We ran PET-OMat-S (machine-learned potential) on Nb2CrMo3 (space group #166) and found that its v_t (polycrystal) is 2.195 km/s and its θ_D from elastic constants is 291.0 K.